DFT results

* In<sub>4</sub>NP<sub>2</sub>As (Pm, #6), Sn<sub>As</sub>, 1/4 substitution: r²SCAN+rVV10 substitution energy 1.75 eV
* hexagonal-diamond Ge (P63/mmc), Cu substituting for Ge, 1 in 48: DFT (PBEsol) substitution energy 1.29 eV
* ZrNi<sub>6</sub>Al (P4/mmm, #123), Cu<sub>Ni</sub> (next to 4 Al and 8 Ni), 1/24 substitution: PET-OMat-S (machine-learned potential) substitution energy 0.15 eV
* Cu2CdSnTe4 (I-42m), P substituting for Te, 1 in 16: PET-OMat-S+D3(BJ) (machine-learned potential) substitution energy 0.40 eV
* Sc<sub>4</sub>NS (C2/m, #12), B<sub>N</sub>, 1/6 substitution: r2SCAN meta-GGA substitution energy 3.07 eV
* RhNi3Al4 (P4/mmm), Pd substituting for Rh, 1 in 4: r2SCAN meta-GGA substitution energy 0.66 eV
* MgPb<sub>7</sub>Se<sub>8</sub> (P-1, #2), In<sub>Pb</sub> (site 3 of 4), 1/14 substitution: DFT-LDA (remark: doubtful: it includes the strain energy of another functional's geometry) substitution energy 0.28 eV
* Ca<sub>2</sub>Ni<sub>3</sub>As<sub>4</sub> (P4mm, #99), P<sub>As</sub> (5-fold site), 1/16 substitution: MACE-MPA-0 (machine-learned potential) substitution energy -0.47 eV
* ordered Mg<sub>0.125</sub>Cd<sub>0.5</sub>Hg<sub>0.375</sub>S (P3m1, #156), Al<sub>Hg</sub> (site 3 of 3), 1/9 substitution: r2SCAN meta-GGA substitution energy -1.76 eV
* Mn<sub>2</sub>CoSn (F-43m, #216), Ti<sub>Mn</sub> (next to 4 Mn and 4 Sn), 1/16 substitution: DFT (PBEsol) (remark: doubtful) substitution energy -0.60 eV
* C14 NbCo<sub>2</sub>, Hf<sub>Nb</sub>, 1/12 substitution: DFT (PBEsol) substitution energy -0.54 eV
* InSb<sub>2</sub>O<sub>4</sub>Br (P4/mmm, #123), Se<sub>Br</sub>, 1/4 substitution: MACE-MPA-0 (machine-learned potential) substitution energy 1.68 eV
* C-type Gd<sub>2</sub>O<sub>3</sub>, Cd<sub>Gd</sub> (site 2 of 2), 1/16 substitution: HSE06 hybrid DFT substitution energy 8.55 eV
* MgRh2NiN (P4/mmm), Mn substituting for Ni, 1 in 6: MACE-MPA-0 (machine-learned potential) substitution energy -0.49 eV
* Ba<sub>2</sub>In<sub>2</sub>O<sub>5</sub> (Ima2, #46), Ti<sub>In</sub> (4-fold site), 1/8 substitution: PET-OMat-S+D3(BJ) (machine-learned potential) substitution energy -4.69 eV
* ilmenite-type CuVO3 (R-3), Fe substituting for V, 1 in 8: r²SCAN+rVV10 substitution energy 3.76 eV